a-InGaZnO4 at a low density of 4.75 g/cm³, O atom (bonded to 2 Ga and 1 Zn; 3.83 Å from the defect) at interstitial H (charge -1; as a hydroxyl; nearest metals Ga at 2.3 Å, Zn at 2.5 Å, Ga at 2.7 Å, Ga at 2.8 Å and Zn at 3.0 Å)
functional: HSE06 on r²SCAN geometries
remark: such values missed their lab check; a learned potential made the glass; it may ionize in a larger cell; metals trap two of the electrons, and in HSE06 such forms are almost never as stable as charge +1; includes a lasting rearrangement of the glass
¹⁷O quadrupolar coupling constant C_Q: 5.79 MHz